Computed values

Crystal  System  Theory  Remark  Result
O vacancy with added NH near the interface of SiO2 on the polar faces of 4H-SiC  0.7 Å inside the amorphous SiO$_2$ layer from interface 2, which it forms with the C face ((000$\bar{1}$)) of 4H-SiC  HSE06  one site in one model  net spin moment (charge state +1) 1 μB; largest Hirshfeld spin of one atom, on N (charge state +1) 0.39 μB
amorphous In-Ga-O with In:Ga = 1:5  Ga atom (bonded to 4 O; to 5 O without the defect; 3.67 Å from the defect) at an O vacancy (charge 0; the missing O was bonded to 3 Ga; nearest metals Ga at 1.5 Å, Ga at 1.8 Å, Ga at 2.4 Å, Ga at 2.9 Å and In at 3.6 Å)  LAK on r2SCAN geometries  such values missed their lab check; a learned potential made the glass  quadrupole coupling C_Q of ⁷¹Ga 29.3 MHz
amorphous InGaZnO$_4$ with 6.9 OH/nm²  band of the antisymmetric deformation of CH3 bonded to Al (2 modes per cell) at the reacting site before the step O-AlMe(OiPr)* + H2O → O-Al(OH)(OiPr)* + CH4 (earlier: AlMe2(OiPr) monomer binds at O-H and loses Me as CH4), 1.2 nm² supercell  PBEsol  not checked against measurements; one small patch, and a learned potential made the glass  infrared intensity (per cell, field normal to the surface) 0.0 km/mol
SiH3Cl adsorbed on Si-terminated CoSi2(111) precovered with 0.7 iPr-dad per nm²  1.49 nm² cell, iPr-dad: 1,4-diisopropyl-1,4-diazabutadiene  rev-vdW-DF2  -  net Bader charge on the adsorbate -0.05 e; work function change on adsorption 0.03 eV; highest harmonic wavenumber of the adsorbate 2190 cm-1